Computed values

SiHCl3* dissociation to SiHCl2* + Cl* on the Co/Si termination of CoSi(100), EtCp-precovered at 1.9 nm⁻² (1.56 nm² of surface per periodic cell) was studied in optB88-vdW//rev-vdW-DF2 (remark: the same calculation in rev-vdW-DF2 missed its lab check on clean surfaces' barriers; any barrier to entering the layer is left out; DFT didn't follow the whole path), where its energy of the transition state relative to the gas-phase reactant equals -0.49 eV.

the reaction RuCl4* → RuCl3* + Cl* on Ru(0001) precovered with 23.6 B per nm² (1.02 nm² cell) was studied in optB88-vdW//rev-vdW-DF2 (remark: the same calculation in rev-vdW-DF2 missed its lab check on clean surfaces' barriers; the layer has a lower arrangement that the search missed; the barrier may be far too high, as the path may not begin at the reactant's lowest pose; the layer rearranges into a higher form than its reference, and a lower one may exist; the search may have missed a lower arrangement of the layer), where its energy of the transition state relative to the gas-phase reactant equals -3.99 eV and its energy of the transition state less that on the clean surface, both relative to the gas equals 1.78 eV.

(CH3)3CNH2* → (CH3)3CNH* + H* on Mo(110) already carrying 3.6 × 10¹⁴ PF3/cm² (1.12 nm² of surface per periodic cell) was studied in rev-vdW-DF2 (remark: this method missed its lab check on clean surfaces' barriers; any barrier to entering the layer is left out), where its energy of the transition state relative to the gas-phase reactant equals -0.85 eV.

the reaction Al(CH3CH(CH2)CH3)3* → Al(CH3CH(CH2)CH3)2* + CH3CH(CH2)CH3* on Al/Sc-terminated Al3Sc(111) precovered with 2.0 (MeCp) per nm² (2.03 nm² cell) was studied in RPBE//rev-vdW-DF2 (remark: the surface itself rearranges; any barrier to entering the layer is left out), where its energy of the transition state relative to the gas-phase reactant equals 2.03 eV.

the reaction Sc(Me-amd)Cp2* → ScCp2* + Me-amd* on Sc/Si-terminated ScSi(010) (axes c < a < b) (Me-amd: N,N'-dimethylacetamidinate) was studied in optB88-vdW//rev-vdW-DF2 (remark: the same calculation in rev-vdW-DF2 missed its lab check), where its energy of the transition state relative to the gas-phase reactant equals -1.95 eV.

Within optB88-vdW//rev-vdW-DF2, SiH3Cl* scission to SiH2Cl* + H* on Si-terminated IrSi (011) (axis convention b < a < c) precovered by 5.1 F nm⁻² (1.57 nm² of surface per periodic cell) (remark: the same calculation in rev-vdW-DF2 missed its lab check on clean surfaces' barriers; any barrier to entering the layer is left out) is found to have an energy of the transition state relative to the gas-phase reactant of -0.55 eV.

Within rev-vdW-DF2, Al(N(CH3)2)2(Cp)(a) → Al(N(CH3)2)(Cp)(a) + N(CH3)2(a) on aluminum-terminated Ni2Al3(10-11) (remark: this method missed its lab check) is found to have an energy of the transition state relative to the gas-phase reactant of -2.41 eV.

the elementary step Si2Cl6(ads) → SiCl2SiCl3(ads) + Cl(ads) on PF3-precovered (1.9 nm⁻²) δ-Ni2Si(100) with Ni termination, indexed in the b < a < c setting (1.05 nm² of surface per periodic cell) was studied in r2SCAN+rVV10//rev-vdW-DF2 (remark: the same calculation in rev-vdW-DF2 missed its lab check on clean surfaces' barriers; any barrier to entering the layer is left out), where its energy of the transition state relative to the gas-phase reactant equals -1.08 eV.